Computed values

Si3H8* + Cl* -> SiH3SiH2SiH2* + HCl* on Ni/Si-terminated NiSi (111) by rev-vdW-DF2 (remark: not checked against measurements) → reaction energy (each species adsorbed separately) 0.66 eV
elementary step Mo(OH)Cl4* + * → MoCl4* + OH* on tetragonal MoSi2(112) with Si termination by r2SCAN+rVV10//rev-vdW-DF2 (remark: the same calculation in rev-vdW-DF2 missed its lab check; no saddle was found on the path; further bonds break past the saddle) → energy of the proposed path's top above the adsorbed reactant 0.00 eV